Calculated properties

At the PET-MAD-S 1.6 (machine-learned potential) level, D022 niobium trialuminide (I4/mmm, No. 139) shows a volume of 15.8 Å³/atom.